Simulation summary

r2SCAN predicts that chalcopyrite LiAlTe2(102) surface has a surface energy of 0.42 J/m².
r²SCAN+rVV10 predicts that the (001) surface of BiIn3Te2 (space group I4/mmm) has a surface energy of 0.45 J/m².
r2SCAN gives WSi(201) surface (space group P213) a surface energy of 2.53 J/m².
r2SCAN gives VMnGa5(310) surface (space group Cmmm) a surface energy of 1.12 J/m².
r2SCAN gives the (010) surface of VNi2P3 (space group Pnma) (no spin) a surface energy of 0.92 J/m².
r2SCAN gives Sr3Nb4O12(110) surface (space group Im-3) a surface energy of 1.43 J/m².
r2SCAN gives Ca2HfO4(110) surface (space group Pbam) a surface energy of 1.29 J/m².
r2SCAN gives SrPd2Sn2(11-2) surface (space group P21/m) (remark: perhaps lowered by a distortion) a surface energy of 0.83 J/m².
r2SCAN predicts that SrSb4O11(21-30) surface (space group P6322) has a surface energy of 1.38 J/m².
r²SCAN+rVV10 gives SrYCuTe3(130) surface (space group Cmcm) a surface energy of 0.52 J/m².
r2SCAN gives La5Ni2Cu5(20-1) surface (space group C2/m) (without spin polarization) a surface energy of 0.90 J/m².
r2SCAN gives scheelite-type KTcO4(101) surface a surface energy of 0.22 J/m².
r²SCAN+rVV10 predicts that In3AlSb4(100) surface (space group P-43m) has a surface energy of 0.71 J/m².
r²SCAN+rVV10 predicts that AuSb3(10-17) surface (space group R-3m) has a surface energy of 0.59 J/m².
r2SCAN gives chalcopyrite CdGeP2(001) surface (space group I-42d) a surface energy of 0.83 J/m².
r2SCAN gives Sc6AsS5(131) surface (space group C2/m) a surface energy of 0.65 J/m².
r2SCAN predicts that the (103) surface of LiNd2S3 (space group Immm) has a surface energy of 0.56 J/m².
r2SCAN gives the (20-1) surface of Sc5CO5 (space group C2/m) a surface energy of 1.15 J/m².
r2SCAN predicts that Ca2Co2GeN(001) surface (space group Immm) has a surface energy of 0.92 J/m².
r2SCAN gives HoNiCu4(131) surface (space group Cmmm) (without spin polarization) a surface energy of 1.66 J/m².
r²SCAN+rVV10 gives the (130) surface of CsNdCdTe3 (space group Cmcm) a surface energy of 0.37 J/m².
r2SCAN predicts that the (015) surface of Sc9Ni5Ge8 (space group Immm) (no spin) has a surface energy of 1.56 J/m².
r²SCAN+rVV10 gives BaTeS3(111) surface (space group Pnma) a surface energy of 0.41 J/m².
r2SCAN predicts that Mg3In2S6(131) surface (space group C2/m) has a surface energy of 0.39 J/m².
r2SCAN predicts that BaCuGe(11-22) surface (space group P-6m2) has a surface energy of 0.71 J/m².
r2SCAN predicts that Heusler Pd2MnGe(110) surface (space group Fm-3m) has a surface energy of 1.07 J/m².
r2SCAN predicts that CaBe2As2(10-11) surface (space group P-3m1) has a surface energy of 0.47 J/m².
r²SCAN+rVV10 predicts that the (110) surface of KMnCl3 (space group Pnma) has a surface energy of 0.34 J/m².
r²SCAN+rVV10 gives the (103) surface of chalcopyrite ZnSnAs2 (space group I-42d) a surface energy of 0.89 J/m².
r²SCAN+rVV10 predicts that Ca3AsP2(10-10) surface (space group P-62m) has a surface energy of 1.19 J/m².
r2SCAN predicts that W2Mo3Si3(001) surface (space group Ibam) has a surface energy of 2.42 J/m².
r2SCAN gives BaRhCd(112) surface (space group Pnma) (remark: perhaps lowered by a distortion) a surface energy of 0.61 J/m².